Computed values

At the PBEsol at r2SCAN's lattice level, Sn on Ge's site next to interstitial F in zinc-blende SiGe (F-43m) (an ordered alloy, charge -1, C3v symmetry) (remark: may depend on the cell's size and k-points) shows a F–Si bond length at the defect of 1.852 Å.